HSE06 hybrid DFT gives CsFeO₂ (space group P2₁3, cubic) a total magnetic moment per atom of 0.0 μB/atom.
r2SCAN meta-GGA predicts that ThZr₃Ir₄ (space group Pmm2, orthorhombic) has an elastic shear modulus of 41.7 GPa and a Young's modulus of 116 GPa.
r2SCAN meta-GGA gives GaSi₃ (space group P3̄, trigonal) a formation energy of 0.0 eV per atom.
r2SCAN meta-GGA predicts that Nb₆Mn₆BeSi₅ (space group P6̄2m, hexagonal) has a cell volume per atom of 14 A^3/atom.
DFT (PBEsol) predicts that marcasite-type manganese diantimonide (space group Pnnm, orthorhombic) has a K0 of 80 GPa.
r2SCAN meta-GGA gives Sr₂La₂O₅ (space group C2/m, monoclinic) a total magnetic moment per atom of 0.0 μB/atom.
r2SCAN+rVV10 predicts that GeSeS (space group P1̄, triclinic) has a formation energy of -0.3 eV per atom.
a learned potential, quasi-harmonic to first order, on a structure that the potential relaxed and DFT didn't predicts that NaMn3AlO8 (space group R-3m) has an orientationally averaged coefficient of linear thermal expansion α at room temperature from a machine-learned interatomic potential of 7.4 10⁻⁶/K, an average linear CTE (300–1000 K, MLIP) of 9.5 10⁻⁶/K, a Grüneisen parameter γ at room temperature (MLIP) of 0.99, a constant-volume temperature derivative of pressure at room temperature from a machine-learned force field of 2.75 MPa/K, an αa(300 K) from a machine-learned interatomic potential of 8.9 10⁻⁶/K and an αb (300 K, MLIP) of 8.9 10⁻⁶/K.